When LaSi2Ge3 in #44 is calculated with r2SCAN, the mean interatomic distance between silicon and its 3 nearest neighbouring atoms is 2.494 Å.
When La4Ga2Si5Ge in #5 is calculated with r2SCAN, the mean interatomic distance between silicon and its 3 nearest neighbouring atoms is 2.420 Å and the mean interatomic distance between germanium and its 3 nearest neighbouring atoms is 2.496 Å.